Computed values

Task: estimate the DFT-PBEsol result for Zr2HfNb2N5 (space group R3m) (remark: doubtful).
Answer: DOS within ~0.2 eV of E_F 0.313 states/eV per atom

Q: What does DFT-PBEsol give for tetragonal NiCo₂Mn₃ (space group P4/mmm)?
A: The DOS within ~0.2 eV of E_F is 0.866 states/eV per atom, the spin polarization near the Fermi level is 52.59 % and the largest atomic spin magnetic moment is 3.061 μB.

Task: estimate the DFT-PBE result for TaNb3N4 (space group C2/m).
Answer: DOS within ~0.2 eV of E_F 0.386 states/eV per atom

Task: estimate the DFT-PBE result for tetragonal Pb₂Pd (space group I4/mcm) (uniaxially strained by +1.5% along [001]).
Answer: DOS within ~0.2 eV of E_F 0.524 states/eV per atom, energy relative to the unstrained structure 1.134 meV atom⁻¹ and applied uniaxial stress (σ > 0 for tension) 0.921 GPa